{"compound": "orthorhombic BiReO4", "space_group": "#63", "method": "r2SCAN", "width of the transparency window above the lowest plasmon [eV]": 0.98, "width of the photon-energy range with indefinite permittivity [eV]": 0.91, "chroma": 25, "L* value": 67, "a*": 3, "b* color value (+ yellow, − blue)": 25}
{"compound": "Ca4Bi3Sb", "space_group": "Pm-3m", "method": "r2SCAN", "width of the transparency window above the lowest plasmon [eV]": 0.00, "width of the photon-energy range with indefinite permittivity [eV]": 0.00, "minimum plasma energy over polarizations [eV]": 3.64}
{"compound": "rhombohedral K2Ag3BH4", "space_group": "#146", "method": "r2SCAN+rVV10", "width of the transparency window above the lowest plasmon [eV]": 0.20, "width of the photon-energy range with indefinite permittivity [eV]": 2.24, "chroma": 11, "L* value": 86, "a*": -4, "b* color value (+ yellow, − blue)": 10}
{"compound": "orthorhombic Li2Sb", "space_group": "#63", "method": "r2SCAN+rVV10", "width of the transparency window above the lowest plasmon [eV]": 0.00, "width of the photon-energy range with indefinite permittivity [eV]": 2.24, "chroma": 18, "L* value": 74, "a*": -3, "b* color value (+ yellow, − blue)": 18}